Computed values

CuRuO$_{3}$ in #204 by DFT (r2SCAN) -> heat of formation -0.93 eV/atom
La$_{2}$GaGe$_{2}$ in #63 by DFT (LDA) -> heat of formation -0.79 eV/atom
TiV$_{2}$Ni$_{4}$Pt$_{3}$ in #12 by DFT (r2SCAN) -> heat of formation -0.48 eV/atom
Rb$_{2}$NaGaBi$_{2}$ in #72 by r²SCAN+rVV10 -> heat of formation -0.47 eV/atom
Cs$_{2}$Cd$_{3}$Pb in #51 by DFT (r2SCAN) -> heat of formation -0.14 eV/atom
Mn$_{4}$P$_{2}$S in #119 by r²SCAN+rVV10 -> heat of formation -0.67 eV/atom
RbLiMoO4 in Cc by DFT (r2SCAN) -> heat of formation -2.31 eV/atom
D019 Fe3Ga in P63/mmc by DFT (r2SCAN) -> heat of formation -0.09 eV/atom
PbFCl-type yttrium sulfide fluoride by DFT (r2SCAN) -> heat of formation -3.35 eV/atom
LaBN$_{2}$ in #140 by hybrid DFT (HSE06) -> heat of formation -1.23 eV/atom
Cs$_{2}$MgH$_{4}$ in #139 by DFT (r2SCAN) -> heat of formation -0.18 eV/atom
GaMoO(AsO$_{4}$)$_{2}$ in #103 by r²SCAN+U -> heat of formation -1.71 eV/atom